{"compound": "L12 Ir₃Zr(111) surface", "system": "9.2 Å thick layer", "method": "LDA", "density of states within about 0.2 eV of the Fermi level [states/eV per atom]": 1.054}